1. WSeS in P-3m1, #164, superlattice period 4 + 4: PBE+D3(BJ) hole effective mass (harmonic mean over directions) 0.717 m0